At the r2SCAN ΔSCF on r2SCAN+rVV10 geometries level, a surface Si atom (bonded to 2 Si and Ge, and to Al of the adsorbate; 0.1 Å below the adsorbate-free surface's top heavy atom) beside the adsorbed product of the step Si-H* + AlCl3 → Si-AlCl2* + HCl on H:Si0.5Ge0.5(100)-(2×1) with both atoms of every dimer singly H-terminated (coverage 0.82 per nm²) (remark: its lab check passed, but had no case like this; one random arrangement of the alloy; the product may have lower forms) shows a Si 2p3/2 BE (vs. E_vac of the adsorbate-free surface, one-point calibration to experiment) of 103.87 eV, a Si 2p3/2 binding energy shift relative to the substrate peak of -0.09 eV, an initial-state contribution to the Si 2p3/2 core-level shift relative to the substrate peak of -0.20 eV and a final-state component of the Si 2p3/2 CLS (referenced to the substrate line) of 0.11 eV.

At the PBEsol ΔSCF on r2SCAN+rVV10 geometries level, a Si atom (in ClH2Si; bonded to 2 H and Cl, and to N of the surface) of the adsorbed product of the step N-H* + SiH2Cl2 → N-SiH2Cl* + HCl on Si(100)-(2×1), with one NH2 and one H on each dimer, and every NH2 on the same side of the row (coverage 0.85 per nm²) (remark: its lab check passed, but had no case like this; the product may have lower forms) shows a Si 2p3/2 BE (vs. E_vac of the adsorbate-free surface, one-point calibration to experiment) of 105.83 eV and a Si 2p3/2 binding energy shift relative to the substrate peak of 2.44 eV.

According to r2SCAN ΔSCF on r2SCAN+rVV10 geometries, a surface Si atom (bonded to 3 N, and to C of the adsorbate; 0.2 Å below the adsorbate-free surface's top heavy atom) beside intact adsorbed Pt(MeCp)Me3 on bare β-Si3N4(0001) (coverage 0.67 per nm²) (remark: its lab check passed, but had no case like this; the surface is metastable, as it has a lower form; partly dissociated, with a bond stretched by over 18%; at best metastable, as a reacted form is lower) has a Si 2p3/2 BE (vs. E_vac of the adsorbate-free surface, one-point calibration to experiment) of 106.49 eV, a Si 2p3/2 binding energy shift relative to the substrate peak of -0.32 eV, an initial-state contribution to the Si 2p3/2 core-level shift relative to the substrate peak of -0.15 eV and a final-state component of the Si 2p3/2 CLS (referenced to the substrate line) of -0.17 eV.

According to PBEsol ΔSCF on r2SCAN+rVV10 geometries, a surface Si atom (bonded to 4 Ni and Si, and to N of the adsorbate; 0.1 Å above the adsorbate-free surface's top heavy atom) beside intact adsorbed SiH2(NEt2)2 on bare NiSi(010), in the setting Pnma, whose b is the shortest axis (coverage 0.44 per nm²) (remark: its lab check passed, but had no case like this; the thin slab distorts; the surface is metastable, as it has a lower form) has a Si 2p3/2 binding energy (referenced to the Fermi level, calibrated to one measured line) of 100.28 eV and a Si 2p3/2 binding energy shift relative to the substrate peak of 0.52 eV.

According to PBEsol ΔSCF on r2SCAN+rVV10 geometries, a Si atom (in Cl5Si2; bonded to 2 Cl and Si, and to O of the surface) of the adsorbed product of the step O-H* + Si2Cl6 → O-Si(SiCl3)Cl2* + HCl (SiCl3 = trichlorosilyl) on α-quartz SiO2(0001) with 9.7 geminal silanols per nm² (coverage 0.70 per nm²) (remark: its lab check passed, but had no case like this; the product may have lower forms) has a Si 2p3/2 BE (vs. E_vac of the adsorbate-free surface, one-point calibration to experiment) of 108.40 eV and a Si 2p3/2 binding energy shift relative to the substrate peak of -0.04 eV.